Computed values

r2SCAN gives MoZr2C2 (P-6m2) a density of states N(E) averaged over approximately EF ± 0.2 eV of 0.358 states/eV per atom.
OFR2 gives vanadium hemicarbide (P-3m1) a density of states N(E) averaged over approximately EF ± 0.2 eV of 0.442 states/eV per atom.
PBEsol predicts that CoNi2Sn4 (R-3m) has a density of states N(E) averaged over approximately EF ± 0.2 eV of 0.490 states/eV per atom.
TM gives Sn2Cu3Co3 (Pmmm) a density of states N(E) averaged over approximately EF ± 0.2 eV of 0.768 states/eV per atom, a DOS spin polarization near EF of -36.23 % and a maximum local spin moment of 1.338 μ_B.